Calculated properties

Compound	Space group	Theory	⟨d$_{NN}$⟩ (Sc site, 9-fold coordination) [Å]
ScTaIr2	Pm	r²SCAN	2.795